First-principles data

Crystal	Symmetry	System	Theory	Remark	Result
Si2N2O	Cmc21, no. 36	chromium dopant on a silicon site (CrSi), net spin 2 μB at charge 0 and 3 μB at charge -1	r²SCAN	such values missed their lab check	relaxation energy (charge 0, from the geometry of charge -1) 1.06 eV; Huang Rhys factor (charge 0, from the geometry of charge -1) 21; effective phonon energy (charge 0, along the 0/-1 configuration coordinate) 42 meV; relaxation energy (charge -1, from the geometry of charge 0) 1.07 eV; Huang Rhys factor (charge -1, from the geometry of charge 0) 21; effective phonon energy (charge -1, along the 0/-1 configuration coordinate) 43 meV
RuSi	Pm-3m, no. 221	iron impurity atoms dissolved, rich limits set by the pure elements or spontaneous vacancies, ignoring other compounds	PBEsol on r2SCAN geometries	not checked against measurements	equilibrium activation energy of diffusion as an interstitial, from its most stable site (Ru-rich) 5.91 eV; equilibrium activation energy of diffusion as an interstitial, from its most stable site (Si-rich) 6.83 eV
AlN	-	nitrogen-yttrium pair (N_i–Y_Al), charge 0, spin 1/2, about Cs symmetry, nucleus: Al with 5 N at 1.88 to 1.91 Å, 1.9 Å from the atom with the most spin	HSE	-	quadrupole coupling eQVzz/h of ²⁷Al 7.54 MHz; field-gradient asymmetry η 0.70; net spin on the atom (in its Voronoi cell) -0.005 electrons; net s spin on the atom (in its PAW sphere) -0.001 electrons; net p spin on the atom (in its PAW sphere) -0.004 electrons; net d spin on the atom (in its PAW sphere) -0.001 electrons
heavily doped InGaZnO4 (R3m) in which 1.4×10²¹ tantalum atoms per cm³ replace 11.1% of the zinc atoms	-	crystal with Ga and Zn in separate layers, periodic array of neutral dopants, at the undoped r2SCAN lattice, site symmetry m	r²SCAN	not checked against measurements; the cell's shape limits the site symmetry; another form is close in energy, and other methods may prefer it	mean nearest-neighbor distance of Ta 2.012 Å; shortest nearest-neighbor distance of Ta 1.892 Å; longest nearest-neighbor distance of Ta 2.223 Å; displacement of Ta from the lattice site 0.14 Å; mean nearest-neighbor distance of the replaced atom in the undoped host 1.987 Å
α-cristobalite SiO2(101) surface with 4.9 single silanol groups/nm²	-	reaction O-H* + SiF4 → O-SiF3* + HF (first ligand exchange), 1.63 nm² cell	HSE06-D3(BJ)//r2SCAN+rVV10	-	calculated gap of the thin slab with its surface states (before the step) 7.75 eV; highest occupied level of the slab (before the step, relative to vacuum) -9.19 eV; lowest unoccupied level of the slab (before the step, relative to vacuum) -1.44 eV; calculated gap of the thin slab with its surface states (at the transition state) 7.76 eV; calculated gap of the thin slab with its surface states (after the step, with any gaseous product gone) 7.57 eV; highest occupied level of the slab (after the step, with any gaseous product gone, relative to vacuum) -9.08 eV
product complex of the gas-phase protolysis TaH2Cp2Cl + HCl → TaHCp2Cl2 + H2	-	singlet	PBE0-D3(BJ)//ωB97X-D3(BJ)	not checked against measurements	enthalpy at 298 K relative to the separated reactants -74.5 kJ/mol
amorphous mixed oxide of indium, gallium and zinc in the atomic proportions 2:1:3	-	In atom (bonded to 6 O; 3.04 Å from the defect) at interstitial H (charge -1; as a hydroxyl; nearest metals Ga at 2.3 Å, In at 2.7 Å, Zn at 2.7 Å, In at 2.9 Å and In at 3.0 Å)	HSE06 on r2SCAN geometries	such values missed their lab check, which had only other elements; a learned potential made the glass; the structure isn't a minimum in HSE06; it may ionize in a larger cell; metals trap two of the electrons, and in HSE06 such forms are almost never as stable as charge +1	quadrupole coupling C_Q of ¹¹⁵In -160 MHz
P21/c HfO2 with 6.25% of the cations replaced by Lu, charge-balanced by O vacancies at 1.56% site concentration	-	clamped to the polar phase's (111) plane at 0% biaxial strain, in its own lowest orientation, one quasi-random Hf30Lu2O63 cell	HSE06 on r2SCAN+rVV10 geometries	not checked against measurements; the monoclinic phase is strongly distorted	highest filled level relative to the polar Pca21 film's (aligned at the anions) -0.10 eV; lowest empty level relative to the polar Pca21 film's (aligned at the anions) 0.24 eV
freestanding Hf0.5Zr0.5O2 membrane with (101) faces and 6 cation layers, derived from the tetragonal P42/nmc polymorph	-	indexed on a 3.6 × 3.6 × 5.2 Å cell, Hf and Zr in alternate planes, with 2 H2O taken up on each face, doped with 2 Y for Hf and 1 O vacancy per 45 Å² cell, dopants in the outermost cation layer at the face with the higher vacuum level before doping	r2SCAN+rVV10	not checked against measurements	solution energy (taking up bixbyite Y2O3 and giving off monoclinic HfO2) -0.716 eV per Y
the reaction TiCl4(g) + 2 (CH3)3CNH2(g) → TiN(s) + CH3C(CH2)CH3(g) + CH3C(CH3)NH(g) + CH3(g) + 4 HCl(g)	-	-	rev-vdW-DF2	this method missed its lab check, putting depositions too far uphill	electronic reaction energy 5.50 eV; reaction free energy with each gas at 1 bar (200 °C) 2.04 eV; reaction free energy with each gas at 1 bar (300 °C) 1.46 eV; reaction free energy with each gas at 1 bar (400 °C) 0.88 eV
monoclinic HfO2	P21/c, no. 14	nitrogen-nitrogen pair (NO–NO), on the O site with 3 Hf neighbours at a mean 2.08 Å and the O site with 3 Hf neighbours at a mean 2.08 Å, net spin 1 μB at charge +3 and 2 μB at charge +2, in a metastable form at charge +3	r²SCAN	it has rearranged away from the named sites; the spin is unsure; the host also self-traps holes; from an extrapolated curve; such barriers missed their lab check, and real ones can be far lower	classical capture barrier from the configuration-coordinate curves (hole capture at charge +2) 0.00 eV
aqueous H2O2/NH3 oxidation of the edge SiH2-Si bond on an H-terminated Si10 cage representing Si(100)	-	3 further explicit waters, etchant at 1 mol/L, its parts already together, multistep oxidation	LC-ωPBE-D3(BJ)/SMD//B3LYP-D4	this method missed its lab check	Gibbs energy barrier at 25 °C (largest rise from the reactants or any minimum reached first) 109.8 kJ/mol; log10 of the Eyring rate per bond in s⁻¹ (25 °C, 1 mol/L of preassociated etchant) -6.4
reaction Ir(cod)(Cp)* + O* → Ir(cyclo[CCH2CH2CHCHCH2CH2CH])(Cp)* + OH* on Ir(100)	-	cod: 1,5-cyclooctadiene	rev-vdW-DF2	this method missed its lab check; a lower path, on which other bonds change too, may exist; a much lower path may exist	activation barrier from the separately adsorbed reactants 1.90 eV
amorphous In-Ga oxide (In:Ga = 1:5)	-	Ga atom (bonded to 5 O at 1.83 to 2.18 Å), defect-free, quenched sample 3	HSE06 on r2SCAN geometries	such values missed their lab check; a learned potential made the glass	quadrupole coupling C_Q of ⁷¹Ga -20.8 MHz
Al(CH3CH(CH2)CH3)2F(a) → Al(CH3CH(CH2)CH3)2(a) + F(a) on Al-terminated D0_23-type ZrAl3(110)	-	-	rev-vdW-DF2	this method puts whole depositions too far uphill	reaction energy (each species adsorbed separately) 0.15 eV
Sn at the Σ3 (112)[1-10] symmetric tilt grain boundary (coherent twin) in bcc W	-	1.36 solute atoms per nm²	GGA-PBEsol	the same calculation in r2SCAN missed its lab check	segregation energy from its most stable site in bulk W (negative if bound) (most stable site) -0.41 eV